1. O6SnSr4 in #167: r2SCAN meta-GGA (remark: no self-trapped carrier was found) self-trapping energy EST for electrons 0.00 eV